crystal & space group & system & method & remark & result \\
\hline
aqueous [Hf(C2H4NO2)(OH)5]²⁻ & - & pentagonal bipyramidal, singlet, ligand bound by 1 amine N and 1 carboxyl O; ligand, in any protonation state: glycinate & ωB97M-V/SMD//B3LYP-D4 with no outer waters & - & Wiberg bond order from Hf to the ligand's carboxyl O 0.33; Wiberg bond order from Hf to the ligand's amine N 0.30; lowest Wiberg bond order from Hf to hydroxide 0.61; highest Wiberg bond order from Hf to hydroxide 0.64 \\
Si3N4 & - & recoiling N atom, β-Si3N4 structure, on a threefold axis, bonded to 3 Si, 182-atom cell at 0 K, kicked along [-0.73 0.22 0.51 1], 40° from pointing at a bonded neighbour, on a line that passes 0.4 Å from the Si atom 4.3 Å ahead, one trajectory after a recoil of 15.7 eV & r2SCAN molecular dynamics & - & number of vacant N sites left 0.00; number of vacant Si sites left 0.00; number of atoms left out of place (interstitial, shifted or on another element's site) 2; number of atoms that took a like atom's site 0.00; final distance of the struck atom from its site 1.4 Å \\
otherwise hydrogen-terminated Ge(110) surface & - & reaction SiH2Cl2(g) → SiHCl2* + H* (dissociative adsorption) at two bonded surface atoms (bare Ge and bare Ge), A = 1.36 nm² per surface cell & transition-state theory on r2SCAN+rVV10 & this method missed its lab check on barriers & log10 of the rate of crossing the barrier in s⁻¹ (from the gas at 1 Torr, per free site, 300 °C) -2.3; log10 of the rate of crossing the barrier in s⁻¹ (from the gas at 1 Torr, per free site, 400 °C) -1.8; log10 of the rate of crossing the barrier in s⁻¹ (from the gas at 1 Torr, per free site, 500 °C) -1.4; log10 of the rate constant of crossing the barrier in s⁻¹ (from the adsorbed state, 300 °C) 5.5; log10 of the rate constant of crossing the barrier in s⁻¹ (from the adsorbed state, 400 °C) 6.4; log10 of the rate constant of crossing the barrier in s⁻¹ (from the adsorbed state, 500 °C) 7.1 \\
interstitial O near the a-SiO2/a-InGaZnO4 interface (model 2) & - & 1.1 Å from interface 2 in the amorphous InGaZnO4 layer, with 2 In and 1 Zn nearest neighbors at charge +2 versus 2 In and 1 Zn at charge -2 & HSE06 & one site in one model; a metastable level; not converged with the cell's size; this method missed its lab check; includes rebonding & vertical level above valence band of amorphous InGaZnO4 (charge -1 to -2) 3.47 eV; relaxation energy after the vertical transition (charge -1 to -2) 1.99 eV; mass-weighted displacement ΔQ between the charge states (-1/-2) 14.5 amu^½ Å \\
bare Si(100) p(2×2) surface with tilted dimers & - & S atom (bonded to 2 H, and to Si of the surface) of intact adsorbed H2S, at a coverage of 0.85/nm² & HSE06 ΔSCF on r2SCAN+rVV10 geometries & its lab check passed, but had no case like this; at best metastable, as a reacted form is lower & core-level S 2p3/2 binding energy (from the vacuum level of the adsorbate-free surface, calibrated to one measured line) 169.64 eV \\
adsorbed HI + adsorbed O → adsorbed OH + adsorbed I over Mo(111) & - & - & rev-vdW-DF2 & - & I-H distance in the transition state (breaking bond) 1.73 Å; H-O distance in the transition state (forming bond) 3.38 Å; magnitude of the transition state's imaginary frequency (rigid slab) 21 cm-1; net Bader charge on the adsorbate in the transition state -1.16 e; zero-point correction to the forward barrier -0.02 eV \\
splitting of chemisorbed SiI3N(CH3)2 into adsorbed SiI2N(CH3)2 and an iodine adatom on Si-terminated NbSi2(10-12) & - & - & RPBE//rev-vdW-DF2 & further bonds break past the saddle & energy of the transition state relative to the gas-phase reactant 0.66 eV \\
wurtzite GaN & - & mercury dopant on a gallium site (HgGa), total magnetization (μB): 2 for q = +1, 1 for q = 0 & DD-r2SCAN & - & transition level above valence band (+1/0) 0.46 eV; transition level below conduction band (+1/0) 3.23 eV \\
CHCHCHC adsorbed on Si-terminated C49-TiSi2(021) (axes a < c < b) & - & - & RPBE//rev-vdW-DF2 & the same calculation in rev-vdW-DF2 missed its lab check & formation energy (against CH4(g) and H2(g)) 5.81 eV \\
ordered Sc0.125Al0.875N & Cm & chlorine interstitial defect (Cl_i), chemically ordered alloy & G0W0@r2SCAN + r2SCAN relaxation energies & a lower state may be missing; not converged with the cell's size; a charge may not be stable; the host's gap may be too narrow; the guest may have taken a host atom's site; not checked against measurements & transition level above valence band (+2/+1) 1.68 eV \\
aqueous complexation reaction [Co(H2O)6]3+ + C3H4N2 = [Co(C3H4N2)(H2O)5]3+ + H2O & - & ligand, in any protonation state: pyrazole & PBE0-D3(BJ)/SMD//B3LYP-D4 with 12 explicit outer waters & the same calculation in ωB97M-V/SMD missed its lab check; the method's mean absolute error on like measurements is 2.2 log units & log10 of the binding constant at 25 °C 6.6 \\
zinc-blende CdS & F-43m & Ru on Cd's site & r2SCAN with HSE06 band edges & less sure for a partly filled d or f shell & transition level above valence band (+2/+1) 0.84 eV; transition level below conduction band (+2/+1) 1.27 eV; transition level above valence band (+1/0) 1.36 eV; transition level below conduction band (+1/0) 0.75 eV \\
B/Ru(10-15) adlayer system with atomic B & - & in-plane cell area 1.35 nm² & r2SCAN+rVV10//rev-vdW-DF2 & - & mean formation energy per adsorbate (0.7 per nm², against BH3(g) and H2(g)) -2.04 eV; mean formation energy per adsorbate (3.0 per nm², against BH3(g) and H2(g)) -1.84 eV \\
molecular O2 trapped interstitially in an amorphous In/Ga/Zn oxide, In:Ga:Zn = 3:1:1 & - & site: beside a void, form at q = 0: triplet O2, metal bonds: none on either O, EC − EF = 0 eV, reference: O2(g) & HISS & a learned potential made the glass; not checked against measurements, and a related check on crystals missed; without dispersion; one site in one model & formation energy (charge 0) 1.14 eV \\
surface reaction HCOOH_ads → HCO_ads + OH_ads over Cu(111) & - & - & harmonic transition-state theory on RPBE//rev-vdW-DF2 & the reactant is unbound in this method, so this means little & log10 of the forward rate constant in s⁻¹ (200 °C) -5.5; log10 of the forward rate constant in s⁻¹ (300 °C) -2.5; log10 of the forward rate constant in s⁻¹ (400 °C) -0.4 \\
4.5×10²⁰ cm⁻³ Ge-doped SiC (polytype 3C, F-43m, C-site dopant fraction 0.926%) & - & periodic charge-neutral doping, pristine r2SCAN lattice constants, SOC not included & LAK on r2SCAN geometries & not checked against measurements; the valence band edge is ill-defined & theoretical mean energy of the impurity band in the gap (above the valence band edge) 0.25 eV; theoretical bottom of the impurity band in the gap (above the valence band edge) 0.18 eV; theoretical top of the impurity band in the gap (above the valence band edge) 0.34 eV; filling of the impurity band in the gap 100 %; share on Ge of the impurity band in the gap 23 %; share on Ge's neighbors of the impurity band in the gap 17 % \\
AlCl3/α-cristobalite SiO2(101) with 4.9 OCH3 nm⁻² & - & coverage 0.61 per nm², reacted: split into AlCl2 (on O) and CH3Cl (with CH3 from the surface, unbound), 1 Al-Cl bond opened & rev-vdW-DF2//r2SCAN+rVV10 & not checked against measurements; counts from the monomer, though the vapour can be largely dimers; other products may be lower & reactive adsorption energy from the gas (negative if exothermic) -1.48 eV \\
subsurface interstitial N under the Ni/Si-terminated NiSi(111) surface & - & axes b < a < c, 1.3 N atoms/nm², most stable site 2.15 to 4.3 Å deep & r2SCAN+rVV10 on rescaled rev-vdW-DF2 geometries & the same calculation in rev-vdW-DF2 missed its lab check on pure metals & absorption energy (N taken from gaseous NH3 minus 3/2 H2, negative if exothermic) 2.11 eV; energy relative to N on the surface 1.96 eV \\
an isolated pair of neutral H and Ca atoms & - & lowest electronic state found, the interaction energy over the bare nuclei's repulsion & scalar-relativistic r2SCAN & not checked against measurements & screening function (0.6 Å apart) 0.0878; screening function (0.7 Å apart) 0.0639; screening function (0.8 Å apart) 0.0472; screening function (0.9 Å apart) 0.0348; screening function (1 Å apart) 0.0249; screening function (1.1 Å apart) 0.0167 \\
the reaction SiCl2CH3* → CH3* + SiCl2* on Si-terminated PtSi(011) (axes b < a < c) & - & - & harmonic transition-state theory on optB88-vdW//rev-vdW-DF2 & the same calculation in rev-vdW-DF2 missed its lab check on barriers & log10 of the forward rate constant in s⁻¹ (200 °C) -2.7; log10 of the forward rate constant in s⁻¹ (300 °C) -0.1; log10 of the forward rate constant in s⁻¹ (400 °C) 1.8; log10 of the backward rate constant in s⁻¹ (300 °C, per site at unit coverages) -2.0 \\
otherwise clean Si(001)-2×1 with one Ge atom at the nearest like top-layer site not bonded to the site & - & reaction PH2* → PH* + H* (decomposition of an adsorbed fragment; the group's H moves to a surface Si atom that is two bonds from its site, and its P atom bonds to a surface Ge atom that is two bonds from its site) at the two atoms of one dimer (Si-PH2 and Si-H), A = 2.36 nm² per surface cell & transition-state theory on rev-vdW-DF2//r2SCAN+rVV10 & r2SCAN+rVV10 missed its lab check on barriers; a bare dimer is flat rather than buckled in some state; a spin crossing wasn't calculated & log10 of the rate constant of crossing the barrier in s⁻¹ (400 °C) 5.9; log10 of the rate constant of crossing the barrier in s⁻¹ (600 °C) 7.5; log10 of the rate constant of crossing the barrier in s⁻¹ (800 °C) 8.4; log10 of the rate constant of crossing the barrier in s⁻¹ (1000 °C) 9.1 \\
F5Nb & C2/m & - & RPBE//rev-vdW-DF2 & not checked against measurements; has imaginary modes & harmonic enthalpy of formation at 298 K (from solid Nb and F2 gas at 1 bar) -3.002 eV/atom \\
substitutional Cl on the Al site of the Σ9(221)[1-10] symmetric tilt grain boundary in CsCl-type RuAl & - & with 1.25 solute atoms per square nanometre & r2SCAN & - & shortest Cl-Ru distance 2.42 Å; shortest Cl-Al distance 3.01 Å; Bader charge of the Cl solute -0.52 e; expansion normal to the boundary, relative to the clean one 0.06 Å \\
Cl substituting for Co at the symmetric Σ3 [1-10] tilt grain boundary with (112) boundary plane in fluorite CoSi2 & - & on a Co site at a distance of 1.2 Å from the grain boundary plane, 1 solute atom per 1.04 nm² of boundary & r2SCAN & not checked against measurements & segregation energy from a substitutional site in bulk CoSi2 (negative if bound) -0.10 eV \\
clean (100)-oriented tungsten surface & - & one impact of a neutral 8 eV He atom, projectile launched perpendicular to the surface, aimed to miss top-layer tungsten by 0.53 Å and tungsten 1.5 Å deep by 1.73 Å, 0 K substrate, depths taken from the highest host atom, negative above it & r2SCAN molecular dynamics & one trajectory, not a mean & kinetic energy of the slab (at 20.3 fs) 0.43 eV; kinetic energy of the slab (at 23.9 fs) 0.42 eV; kinetic energy of the slab (at 27.4 fs) 0.41 eV; kinetic energy of the slab (at 30.8 fs) 0.39 eV; kinetic energy of the slab (at 34.2 fs) 0.36 eV; kinetic energy of the slab (at 76.1 fs) 0.13 eV \\
amorphous Al2O3 sandwiched between TaN(001) electrodes with 4.8 additional O atoms/nm² & - & O atom (bonded to 4 Al at 1.87 to 2.01 Å; 3.8 Å into the amorphous Al2O3 from the electrode's outer plane) in a stack & r2SCAN ΔSCF & atoms' shifts narrowly missed their lab check; one small model of the interface; the stack has a lower, rebuilt form; the shift's zero is unsure by a few tenths of an eV & core-level O 1s binding-energy shift (relative to the mean line 3 to 5.5 Å from the metal in the amorphous Al2O3) 1.42 eV \\
isolated system of one neutral yttrium atom and one neutral gold atom & - & lowest state found, repulsive part of V(R), classical collision of moving Y with stationary Au, lab-frame projectile energy & scalar-relativistic r2SCAN & not checked against measurements & nuclear stopping cross section (at 145 eV) 320 eV Å²; nuclear stopping cross section (at 435 eV) 631 eV Å²; nuclear stopping cross section (at 1451 eV) 1230 eV Å²; nuclear stopping cross section (at 4354 eV) 2040 eV Å² \\
amorphous In-Ga-Zn oxide (In:Ga:Zn = 1:1:4) & - & O atom (bonded to 1 Ga and 3 Zn at 1.81 to 2.23 Å), defect-free, quenched sample 1 & HSE06 on r2SCAN geometries & such values missed their lab check; a learned potential made the glass & quadrupole coupling C_Q of ¹⁷O -2.42 MHz \\
a-HfO2 (6.7 OH/nm²) & - & reaction [C5H7O2]* + Hf(MeCp)2Me(OMe) → Me* + [C5H7O2]Hf(MeCp)2(OMe)* (Hf(MeCp)2Me(OMe) = methoxo(methyl)bis(methylcyclopentadienyl)hafnium) at a full inhibitor layer of acetylacetone (enol) (bound by Hacac + OH* → C5H7O2* + H2O; 3.3 per nm²), A = 1.19 nm² per cell & r2SCAN+rVV10 & an unconfirmed saddle; one patch of a glass that a learned potential made & reacting Hf-O distance at the transition state (shorter of two) 2.12 Å; reacting Hf-O distance at the transition state (longer of two) 4.31 Å; reacting C-Hf distance at the transition state (shorter of two) 2.54 Å; reacting C-Hf distance at the transition state (longer of two) 2.66 Å \\
oxygen vacancy (V_O) in amorphous indium gallium zinc oxide with In:Ga:Zn = 3:2:1 & - & sample mean & r2SCAN & a learned potential made the glass; not checked against measurements; the RPA puts such levels lower in energy & transition level below conduction band (+2/0, between each charge's most stable site) -0.34 eV \\
aqueous-phase Ge-O bond scission by H2SO4 in the SiGe oxide model cluster Ge(OH)3-OSiH3 & - & associative mechanism, 3 additional explicit waters, preformed etchant complex at 1 mol/L & PBE0-D3(BJ)/SMD//B3LYP-D4 & this method missed its lab check & Gibbs energy of the reactant complex relative to the separated reactants (25 °C) 10.7 kJ/mol; Gibbs energy of the first transition state relative to the separated reactants (Ge-O forms and H transfer, 25 °C) 27.2 kJ/mol; Gibbs energy of the first intermediate relative to the separated reactants (adduct, 25 °C) 24.3 kJ/mol; Gibbs energy of the second transition state relative to the separated reactants (H transfer, 25 °C) 37.4 kJ/mol; Gibbs energy of the second intermediate relative to the separated reactants (adduct, 25 °C) 39.7 kJ/mol; Gibbs energy of the third transition state relative to the separated reactants (H transfer, 25 °C) 39.3 kJ/mol \\
a-Al2O3 (7.2 OH/nm²) & - & tricarbonyl(cycloheptatriene)molybdenum adsorbed on a full inhibitor layer of acetylacetone (enol) (bound by Hacac + OH* → C5H7O2* + H2O; 3.6 per nm²), A = 1.11 nm², P = 10 Pa & transition-state theory on r2SCAN+rVV10 & not checked against measurements; one patch of a glass that a learned potential made; the slab has a lower form; with estimated vibrations & log10 of the equilibrium fractional coverage by the intact molecule, ignoring reactions (250 °C) -8.2 \\